{"formula": "diamond cubic Si", "sg": "Fd-3m", "case": "Au on Si's site next to interstitial O, charge 0, spin 1/2, about Cs symmetry, nucleus: Au with 4 Si at 2.37 to 2.43 Å, part of the defect, 2.42 Å from the atom with the most spin", "xc": "DFT-HSE06", "remark": "transition-metal guests' couplings missed their lab check", "¹⁹⁷Au Fermi contact term a_iso [MHz]": -53.9, "b(¹⁹⁷Au) (A_∥ = A_iso + 2b) [MHz]": 19.8}